{"formula": "cubic diamond (C)", "case": "Cr substitutional, uncharged, 2 unpaired e⁻", "xc": "r2SCAN", "Cr–C interatomic distance (4 closest C neighbours) [Å]": 1.78, "Cr–C bond-stretching force constant (4 nearest C neighbours) [eV/Å²]": 28.5}